Computed values

crystal	symmetry	system	theory	remark	result	experiment
Co5 Cr1	P6̄2m	-	DFT-PBEsol	doubtful	density of states within about 0.2 eV of the Fermi level 1.067 states/eV per atom; spin polarisation near the Fermi level -21.01 %; shear modulus (Hill average) 141.2 GPa; Young's modulus (Hill average) 355.4 GPa; elastic constant C11 432.9 GPa; elastic constant C12 162.0 GPa	-
Nb3 P2	P4/mbm	-	SOGGA	-	density of states within about 0.2 eV of the Fermi level 0.642 states/eV per atom	-
PbSi7	R3	-	MS-PBEl	-	density of states within about 0.2 eV of the Fermi level 0.112 states/eV per atom	-
L12 TiAl₃	-	uniaxial strain ∥ [110]: -0.5%	HSE12s	-	density of states within about 0.2 eV of the Fermi level 0.494 states/eV per atom; mean Fermi velocity 5.849 10⁵ m/s; energy relative to the unstrained cell 0.219 meV/atom; uniaxial stress, positive in tension -0.950 GPa	-
MgPt2Si2	C2/m	-	r2SCAN+SOC	-	density of states within about 0.2 eV of the Fermi level 0.267 states/eV per atom	-
Au2In2SnSb	R3m	-	r2SCAN+SOC	-	density of states within about 0.2 eV of the Fermi level 0.303 states/eV per atom	-
ZrNi2Cu	P4/mmm	-	DFT-r2SCAN	-	density of states within about 0.2 eV of the Fermi level 0.307 states/eV per atom; mean Fermi velocity 5.253 10⁵ m/s; Drude plasma energy (mean over directions) 4.294 eV; Drude plasma energy (in the basal plane) 4.768 eV; Drude plasma energy (along c) 3.138 eV; resistivity times mean free path, ρλ (mean over directions) 15.42 10⁻¹⁶ Ω m²	-
Cu3 Si1	P4/mmm	-	DFT-r2SCAN	-	density of states within about 0.2 eV of the Fermi level 0.243 states/eV per atom; mean Fermi velocity 8.934 10⁵ m/s; Drude plasma energy (mean over directions) 7.447 eV; Drude plasma energy (in the basal plane) 7.745 eV; Drude plasma energy (along c) 6.810 eV; resistivity times mean free path, ρλ (mean over directions) 9.412 10⁻¹⁶ Ω m²	-
L12 FePt3	Pm-3m	+3% uniaxial strain along [110]	TPSS	not the ground state	density of states within about 0.2 eV of the Fermi level 1.022 states/eV per atom; mean Fermi velocity 3.364 10⁵ m/s; spin polarisation near the Fermi level -35.50 %; largest spin moment on one atom 3.281 μB	unstrained FePt3 (Pm-3m): ordered moment 3.3 μB (for Fe)
In2 P1 Sb1	R3m	-	v2-sregTM	-	density of states within about 0.2 eV of the Fermi level 0.037 states/eV per atom	-
Ca1 Cu2 Pb2 Sc1	P3̄m1	-	DFT-PBEsol	-	density of states within about 0.2 eV of the Fermi level 0.477 states/eV per atom	-
Mo1 S3 Sn1 Te1	P3m1	P = 4 GPa	HSE06+D3(BJ)	doubtful	density of states within about 0.2 eV of the Fermi level 0.248 states/eV per atom	-